Simulation summary

According to rigid-ion Morse (force field), ordered Sr0.5Ca0.5Zr0.5Ti0.5O3 (#112) (uniaxial [001] strain of +2%, laterally clamped) has an E_strain of 5.424 meV per atom and a longitudinal stress in uniaxial tension (+) or compression (−) of 6.546 GPa.
At the DFT (PBE) level, MgZn2O3 (#186) shows a hole effective mass m_h* harmonically averaged over directions of 0.657 m0.
According to DFT (PBE), ordered Ge0.5Si0.5O2 (#31) ((001) biaxial strain, ε = +1.6%) has a calculated energy gap of 2.51 eV.
At the DFT (PBE) level, Cd3In2SnO8 (#8) shows a formation enthalpy of -1.28 eV/atom.